First-principles data

| crystal | symmetry | method | result |
|---|---|---|---|
| Pt₂CuAl | P4/mmm | r2SCAN | mean Bader basin volume V_Bader of Pt 19.8 Å3; mean Bader basin volume V_Bader of Cu 10.3 Å3; mean Bader basin volume V_Bader of Al 5.1 Å3 |
| Hf₆NiIr₅ | Immm | r2SCAN | mean Bader basin volume V_Bader of Hf 12.6 Å3; mean Bader basin volume V_Bader of Ni 16.5 Å3; mean Bader basin volume V_Bader of Ir 22.7 Å3 |
| KTiBr3 | P1 | r2SCAN+U+rVV10 | mean Bader basin volume V_Bader of K 23.0 Å3; mean Bader basin volume V_Bader of Ti 12.4 Å3; mean Bader basin volume V_Bader of Br 38.5 Å3 |
| C₉H₁₂N₂O₇S | P1̄ | r2SCAN+rVV10 | mean Bader basin volume V_Bader of C 8.8 Å3; mean Bader basin volume V_Bader of H 3.8 Å3; mean Bader basin volume V_Bader of O 17.3 Å3; mean Bader basin volume V_Bader of N 14.8 Å3; mean Bader basin volume V_Bader of S 5.2 Å3 |